First-principles data

TiSi2 (021) (Cmcm) contact to c-BN (110) by r²SCAN+rVV10 with HSE06 band edges (remark: this method failed a lab check: a barrier's change between two metals on one substrate) → Schottky barrier Φ_n 2.86 eV, Schottky barrier Φ_p 2.93 eV
HfMo2 (100) contact to SrBi2Ta2O9 (100) by r²SCAN+rVV10 with HSE06 band edges (remark: this method failed a lab check: a barrier's change between two metals on one substrate) → Schottky barrier Φ_n 0.741 eV, Schottky barrier Φ_p 2.99 eV
Ta3Al2C (100) contact to LiCl (100) by r²SCAN+rVV10 with HSE06 band edges (remark: this method failed a lab check: a barrier's change between two metals on one substrate) → Schottky barrier Φ_n 2.91 eV, Schottky barrier Φ_p 4.99 eV
LuSi on Si(111) by r²SCAN with HSE06 band edges → Schottky barrier Φ_n 0.405 eV, Schottky barrier Φ_p 0.714 eV
Ti3SiC2 contact on CdSe (000-1) by r²SCAN with HSE06 band edges (remark: this method failed a lab check: a barrier's change between two contacts on one III–V crystal; this method failed a lab check: a barrier's change between two nitrides or other such compounds on Si or Ge) → Schottky barrier Φ_n 0.199 eV, Schottky barrier Φ_p 1.22 eV
Cd (0001) on a LaScO3 (100) substrate by r²SCAN+rVV10 with HSE06 band edges → Schottky barrier Φ_n 2.25 eV
TiRu (100) contact to tetragonal ZrO2 (001), coincidence cell 4 by r²SCAN+rVV10 with HSE06 band edges (remark: this method failed a lab check: a barrier's change between two metals on one substrate) → Schottky barrier Φ_n 1.22 eV, Schottky barrier Φ_p 4.47 eV
Nb3Si2 (110) contact to Ca3GeO (100) by r²SCAN+rVV10 with HSE06 band edges (remark: this method failed a lab check: a barrier's change between two metals on one substrate) → Schottky barrier Φ_n 0.479 eV, Schottky barrier Φ_p 0.131 eV
I4/mmm MoSi2(001) on R-3c GaF3(01-12) by r²SCAN+rVV10 with HSE06 band edges (remark: this method failed a lab check: a barrier's change between two metals on one substrate) → Schottky barrier Φ_n 1.37 eV, Schottky barrier Φ_p 6.39 eV
Cu (111)/ML InSe junction by r²SCAN+rVV10 with HSE06 band edges (remark: this method failed a lab check: a barrier's change between two contacts, against spectra) → Schottky barrier Φ_n 0.264 eV, Schottky barrier Φ_p 2.15 eV
V contact on CdSe (10-10) by r²SCAN with HSE06 band edges (remark: this method failed a lab check: a barrier's change between two contacts on one III–V crystal; this method failed a lab check: a barrier's change between two nitrides or other such compounds on Si or Ge) → Schottky barrier Φ_n -0.344 eV, Schottky barrier Φ_p 1.76 eV
YH2 (111) contact to SiGe (110) by r²SCAN+rVV10 with HSE06 band edges (remark: this method failed a lab check: a barrier's change between two metals on one substrate) → Schottky barrier Φ_n 0.959 eV, Schottky barrier Φ_p 0.0495 eV
P63/m Nb3Se4(10-10) on P-31m CaSb2O6(10-11) by r²SCAN+rVV10 with HSE06 band edges (remark: this method failed a lab check: a barrier's change between two metals on one substrate) → Schottky barrier Φ_n 1.20 eV, Schottky barrier Φ_p 3.61 eV
monolayer MoSi2N4 on Sb(01-12) by r²SCAN+rVV10 with HSE06 band edges (remark: this method failed a lab check: a barrier's change between two contacts, against spectra) → Schottky barrier Φ_n 0.485 eV, Schottky barrier Φ_p 1.89 eV
1T'-MoTe2 (001) contact to Na2Te (110) by r²SCAN+rVV10 with HSE06 band edges (remark: this method failed a lab check: a barrier's change between two metals on one substrate) → Schottky barrier Φ_n 1.96 eV, Schottky barrier Φ_p 0.758 eV
Er (0001) contact to Cs2SnCl6 (111) by r²SCAN+rVV10 with HSE06 band edges (remark: this method failed a lab check: a barrier's change between two metals on one substrate; 4f levels left out) → Schottky barrier Φ_n -0.416 eV, Schottky barrier Φ_p 4.34 eV
ZrB12 (100) contact to tetragonal ZrO2 (100), coincidence cell 3 by r²SCAN+rVV10 with HSE06 band edges (remark: this method failed a lab check: a barrier's change between two metals on one substrate) → Schottky barrier Φ_n 1.20 eV, Schottky barrier Φ_p 4.49 eV
Co2Si (101) contact to cubic ZnS (110) by r²SCAN+rVV10 with HSE06 band edges (remark: this method failed a lab check: a barrier's change between two metals on one substrate) → Schottky barrier Φ_n 1.35 eV, Schottky barrier Φ_p 2.06 eV
Fm-3m Rh(100) on Fm-3m BaO(100) by r²SCAN+rVV10 with HSE06 band edges (remark: this method failed a lab check: a barrier's change between two metals on one substrate) → Schottky barrier Φ_n 0.808 eV, Schottky barrier Φ_p 2.42 eV
Pt on InAs(001) by r²SCAN with HSE06 band edges (remark: this method failed a lab check: a barrier's change between two contacts on one III–V crystal; this method failed a lab check: a barrier's change between two nitrides or other such compounds on Si or Ge) → Schottky barrier Φ_n -0.353 eV, Schottky barrier Φ_p 0.602 eV
TiN (100) contact to tetragonal HfO2 (100) by r²SCAN+rVV10 with HSE06 band edges (remark: this method failed a lab check: a barrier's change between two metals on one substrate) → Schottky barrier Φ_n 1.90 eV, Schottky barrier Φ_p 4.40 eV; vs experiment: TiN on HfO2 (monoclinic): Schottky barrier for electrons = 2 eV (film, XPS and XAS), Schottky barrier for holes = 3.7 eV (film, insulator valence band maximum below TiN Fermi level, synchrotron valence band photoemission)
In (101) contact to cubic CuI (111)A, coincidence cell 2 by r²SCAN+rVV10 with HSE06 band edges (remark: this method failed a lab check: a barrier's change between two metals on one substrate) → Schottky barrier Φ_n 1.86 eV, Schottky barrier Φ_p 0.696 eV
Nb3Pt (100) contact to CaO (100) by r²SCAN+rVV10 with HSE06 band edges (remark: this method failed a lab check: a barrier's change between two metals on one substrate) → Schottky barrier Φ_n 1.47 eV, Schottky barrier Φ_p 3.84 eV
RuO2 (110) contact to CaO (100), coincidence cell 2 by r²SCAN+rVV10 with HSE06 band edges (remark: this method failed a lab check: a barrier's change between two metals on one substrate) → Schottky barrier Φ_n 4.40 eV, Schottky barrier Φ_p 0.911 eV